Computed values

| Formula | System | Theory | Remark | Ru 3d5/2 binding energy (referenced to the Fermi level, calibrated to one measured line) [eV] | E<sub>B</sub>(Ru 3d5/2) − E<sub>B</sub>(substrate Ru 3d5/2) [eV] | Initial-state contribution to the Ru 3d5/2 core-level shift relative to the substrate peak [eV] | Ru 3d5/2 XPS shift due to final-state effects, measured from the substrate's own peak [eV] |
|---|---|---|---|---|---|---|---|
| Ru(0001) surface with a 1/4 ML p(2×2) oxygen adlayer in hcp hollow sites | surface Ru atom (bonded to O and 9 Ru, and to 2 C of the adsorbate; 1.0 Å below the adsorbate-free surface's top heavy atom) beside intact adsorbed benzaldehyde, surface coverage 0.99 nm⁻² | r2SCAN ΔSCF on r2SCAN+rVV10 geometries | its lab check passed, but had no case like this; a bond of the surface opens | 280.00 | 0.01 | 0.04 | -0.03 |